{"compound": "(101) surface of α-cristobalite SiO₂ with 4.9 Q³ silanols/nm²", "system": "band of the O-H stretch of OH bonded to Si (2 modes per cell) at the reacting site after the step O-MoOCl3* + H → O-MoOCl2* + HCl (earlier: MoOCl4 binds at O-H and loses Cl as HCl), cell area 1.6 nm²", "method": "DFT (PBEsol)", "remark": "not checked against measurements; the product may have lower forms", "infrared intensity (per cell, field normal to the surface) [km/mol]": 16}
{"compound": "Si(001)-(2×1):H surface (termination intact outside the sites involved)", "system": "band of the Si-O stretch of OH bonded to Si (mixed with the bend of OH bonded to Si; motion of the slab's own bonds; the lower in wavenumber of 2 such; one mode per cell) at the reacting site after the step H2O(g) → OH* + H* (at the two atoms of one dimer (bare Si and bare Ge)), cell area 2.4 nm²", "method": "r2SCAN+rVV10", "remark": "not checked against measurements; the product may have lower forms", "infrared intensity (per cell, field normal to the surface) [km/mol]": 93}